First-principles data

With LC-ωPBE-D3(BJ)/SMD//B3LYP-D4, we obtain for the aqueous oxidation of the Si-H bond of SiH(GeH3)(OH)-H (a cluster model of SiGe) by HO2⁻ (3 further explicit waters, etchant at 1 mol/L, multistep oxidation) (remark: this method missed its lab check; the change with temperature is unreliable) a log10 of the Eyring rate constant per bond (s⁻¹) at 80 °C and 1 M etchant of -0.2. With PBE0-D3(BJ)/SMD//B3LYP-D4, we obtain for the scission of the germanium–oxygen bond in GeF3-OSiH3 (a molecular model for the oxide of SiGe) by HCl in water (1 M pre-complexed etchant, +3 explicit H2O, associative route) (remark: this method missed its lab check; the change with temperature is unreliable) a log10 of the reaction rate per bond in 1/s from the Eyring equation at 80 °C with the preassociated etchant complex at 1 M of 7.2.